Computed values

pyrite-type ruthenium diselenide (001) surface, 9.0 Å film
functional: HSE06@PBE
ionization potential (IP): 5.5 eV

tetragonal Sr2CuFeO3S (100) surface (P4/nmm, #129), 7.7 Å film
functional: HSE06
ionization potential (IP): 4.0 eV

monoclinic CsAsH (010) surface (C2/m, #12), 11.3 Å film
functional: r2SCAN
ionization potential (IP): 2.1 eV

NiTa2O6 (P42/mnm), (100) surface, 9.5 Å film
functional: HSE06
ionization potential (IP): 8.7 eV

monoclinic Ca2AlGeAs (010) surface (P21/m, #11), 4.2 Å film
functional: r²SCAN+rVV10
ionization potential (IP): 3.5 eV

trigonal cesium strontium manganese bromide (Cs2SrMnBr6) (P-3m1, #164), (10-10)-oriented surface, 13.3 Å film
functional: r²SCAN+rVV10
ionization potential (IP): 5.4 eV

monoclinic In2B2PAs3 (010) surface (Cm, #8), 9.3 Å film
functional: LDA
ionization potential (IP): 4.5 eV

trigonal strontium lead telluride (SrPb2Te3) (P-3m1, #164), (10-10)-oriented surface, 11.9 Å film
functional: r2SCAN
ionization potential (IP): 4.9 eV

GaAl2BN4 (I-4), (100) surface, 8.5 Å film
functional: mTASK
remark: doubtful: a missing or small moment may come from starting with too little spin, or none
ionization potential (IP): 5.6 eV

tetragonal rubidium gadolinium telluride (RbGdTe4) (P4/nbm, #125), (100)-oriented surface, 13.5 Å film
functional: r2SCAN
ionization potential (IP): 4.7 eV

trigonal intermetallic RbLi2AcBi2 (11-20) surface (P-3m1, #164), 9.8 Å film
functional: r2SCAN
ionization potential (IP): 3.4 eV

trigonal cadmium gallium hafnium oxide (CdGa2HfO6) (P-3m1, #164), (11-20)-oriented surface, 3.4 Å film
functional: HISS
ionization potential (IP): 8.2 eV

tetragonal SrAc2S2H4 (100) surface (I4/mmm, #139), 4.2 Å film
functional: HSEsol
ionization potential (IP): 4.7 eV

monoclinic Hg2Zn3S4Se (010) surface (Cm, #8), 3.9 Å film
functional: HSE06
ionization potential (IP): 6.4 eV

tetragonal SrAgTeF (100) surface (P4/nmm, #129), 10.7 Å film
functional: HISS
ionization potential (IP): 3.9 eV

monoclinic Zr2TiS4Se2 (Cm, #8), two-dimensional crystal, 2 layers
functional: HSE03
remark: doubtful
ionization potential (IP): 6.2 eV